Simulation summary

HISS gives Sb<sub>Cu</sub> (site 2 of 3) in Cu<sub>3</sub>ZnF<sub>8</sub> (Cm, no. 8) (1 of 9 replaced) a density of states within about 0.4 eV of the Fermi level of 0.000 states/eV per atom, a net spin moment of the cell of 7 μB and a largest spin moment on one atom of 0.876 μB.

GGA-PBEsol gives V<sub>Fe</sub> (q = 0) (next to 9 Fe, 2 Ni and 2 Pt) in Fe<sub>9</sub>PtNi<sub>2</sub> (P4/mmm, no. 123) (24-atom supercell) a density of states within about 0.4 eV of the Fermi level of 1.015 states/eV per atom, a spin polarisation near the Fermi level of -41.62 %, a net spin moment of the cell of 48.03 μB and a largest spin moment on one atom of 2.734 μB.

mBEEF gives Pd<sub>Ni</sub> in Ti<sub>2</sub>NiB<sub>2</sub> (P4/mbm, no. 127) (1 of 8 replaced) a density of states within about 0.4 eV of the Fermi level of 0.555 states/eV per atom.

HISS+SOC gives Y<sub>3</sub>IrAl<sub>3</sub>SnGe (P3, no. 143) a density of states within about 0.4 eV of the Fermi level of 0.215 states/eV per atom.

r²SCAN+rVV10 predicts that PtPd4InGe (P4/mmm) has a density of states within about 0.4 eV of the Fermi level of 0.436 states/eV per atom.

r²SCAN predicts that a neutral Ba vacancy in BaMnIrAs2 (I-4m2) (25-atom cell) (remark: not the ground state) has a density of states within about 0.4 eV of the Fermi level of 0.585 states/eV per atom, a spin polarisation near the Fermi level of 22.62 %, a net spin moment of the cell of 13.96 μB and a largest spin moment on one atom of 3.534 μB.

HSE predicts that Tl<sub>Al</sub> (site 2 of 4) in ScHf<sub>3</sub>Al<sub>8</sub> (Cm, no. 8) (1 of 24 replaced) has a density of states within about 0.4 eV of the Fermi level of 0.283 states/eV per atom.

HSE gives Sb substituting for Te (site 1 of 3) in NbW3S5Te3 (P3m1) (1 in 12) a density of states within about 0.4 eV of the Fermi level of 0.293 states/eV per atom.

mBEEF predicts that Pd<sub>5</sub>SnSe (P4/mmm, no. 123) has a density of states within about 0.4 eV of the Fermi level of 0.550 states/eV per atom.

HSE gives V<sub>Nb</sub> (q = 0) (site 2 of 2) in Ta<sub>4</sub>Nb<sub>2</sub>C<sub>3</sub> (P3m1, no. 156) (36-atom supercell) a density of states within about 0.4 eV of the Fermi level of 0.256 states/eV per atom.

HSE gives Nb<sub>V</sub> (q = 0) (site 1 of 4) in ZrNb<sub>3</sub>V<sub>8</sub> (P3m1, no. 156) (36-atom supercell) a density of states within about 0.4 eV of the Fermi level of 0.924 states/eV per atom.

rVV10 gives Al<sub>Zn</sub> (12-fold site) in Zr<sub>3</sub>Zn<sub>3</sub>N (Fd-3m, no. 227) (1 of 12 replaced) a density of states within about 0.4 eV of the Fermi level of 0.654 states/eV per atom.

GGA-PBEsol gives Lu<sub>W</sub> in D019 WIr<sub>3</sub> (1 of 6 replaced) a density of states within about 0.4 eV of the Fermi level of 0.465 states/eV per atom.

r²SCAN+rVV10 predicts that Cu<sub>4</sub>ZnSn (F-43m, no. 216) has a density of states within about 0.4 eV of the Fermi level of 0.242 states/eV per atom.

r²SCAN gives Pd5S (P-1) a density of states within about 0.4 eV of the Fermi level of 0.813 states/eV per atom, a shear modulus (Hill average) of 36.33 GPa, a Young's modulus (Hill average) of 101.2 GPa, a Poisson's ratio (Hill average) of 0.393, a longitudinal speed of sound in a polycrystal of 4.427 km/s and a transverse speed of sound in a polycrystal of 1.861 km/s.

AM05 predicts that Zn substituting for Al in Zr2V3Al (R-3m) (1 in 4) has a density of states within about 0.4 eV of the Fermi level of 1.512 states/eV per atom.

GGA-PBEsol gives Zr<sub>5</sub>Ti<sub>3</sub>O<sub>4</sub> (Cm, no. 8) a density of states within about 0.4 eV of the Fermi level of 0.469 states/eV per atom and an energy of mixing from Ti2O and Zr2O in the P-3m1 structure of 54.81 meV/atom.

SG4 gives Ir<sub>29</sub>PtAl<sub>6</sub> (Cmmm, no. 65) a density of states within about 0.4 eV of the Fermi level of 0.869 states/eV per atom.

rev-vdW-DF2 gives PtSbTe (P2<sub>1</sub>3, no. 198) a density of states within about 0.4 eV of the Fermi level of 0.472 states/eV per atom.

HSE06+D3(BJ) gives Ti<sub>2</sub>VSe<sub>6</sub> (C2/m, no. 12) a density of states within about 0.4 eV of the Fermi level of 0.179 states/eV per atom, a spin polarisation near the Fermi level of 26.80 % and a largest spin moment on one atom of 1.661 μB.

GGA-PBEsol predicts that Ga<sub>Ru</sub> (q = 0) in Sr<sub>2</sub>RuGa (R3m, no. 160) (28-atom supercell) has a density of states within about 0.4 eV of the Fermi level of 0.725 states/eV per atom.

mBEEF gives Ta11Nb (C2/m) a density of states within about 0.4 eV of the Fermi level of 1.328 states/eV per atom.

GGA-PBEsol gives V<sub>Pd</sub> (q = 0) in Mg<sub>10</sub>LaPd<sub>2</sub> (P-1, no. 2) (26-atom supercell) (remark: doubtful: it relaxed to a cell whose proportions differ from the given one's by over 8%) a density of states within about 0.4 eV of the Fermi level of 0.556 states/eV per atom.

OFR2 gives Ta substituting for Nb in NbIr2Rh (P4/mmm) (25% Ta) (remark: doubtful: the k-mesh, or the interpolation on it, may be too coarse) a density of states within about 0.4 eV of the Fermi level of 0.453 states/eV per atom.

OFR2 gives Ag substituting for Ni (site 1 of 2) in Pd5Ni3 (P4/mmm) (16.7% Ag) a density of states within about 0.4 eV of the Fermi level of 1.241 states/eV per atom, a spin polarisation near the Fermi level of -50.26 %, a net spin moment of the cell of 6.884 μB and a largest spin moment on one atom of 0.866 μB.

HSEsol gives Ti4AgC3 (P63/mmc) a density of states within about 0.4 eV of the Fermi level of 0.320 states/eV per atom.

GGA-PBEsol predicts that Ti<sub>15</sub>BiGa<sub>8</sub>N<sub>8</sub> (P3m1, no. 156) has a density of states within about 0.4 eV of the Fermi level of 0.467 states/eV per atom.

GGA-PBEsol predicts that Ta<sub>10</sub>Nb (C2/m, no. 12) has a density of states within about 0.4 eV of the Fermi level of 1.312 states/eV per atom, a shear modulus (Hill average) of 70.97 GPa, a Young's modulus (Hill average) of 190.9 GPa, a Poisson's ratio (Hill average) of 0.345, a longitudinal speed of sound in a polycrystal of 4.295 km/s and a transverse speed of sound in a polycrystal of 2.089 km/s.

HSE gives Ag<sub>Mg</sub> in MgCu<sub>2</sub> (P6<sub>3</sub>/mmc, no. 194) (1 of 12 replaced) a density of states within about 0.4 eV of the Fermi level of 0.289 states/eV per atom.

r²SCAN+SOC gives Li<sub>Cu</sub> (site 1 of 2) in AuCu<sub>3</sub> (I4/mmm, no. 139) (1 of 24 replaced) a density of states within about 0.4 eV of the Fermi level of 0.287 states/eV per atom.

GGA-PBEsol predicts that Cd substituting for Ga in In3GaN2As2 (Amm2) (1 in 4) has a density of states within about 0.4 eV of the Fermi level of 0.206 states/eV per atom.

r²SCAN+rVV10 gives Fe5Al (C2/m) a density of states within about 0.4 eV of the Fermi level of 0.564 states/eV per atom, a spin polarisation near the Fermi level of -36.49 % and a largest spin moment on one atom of 2.762 μB.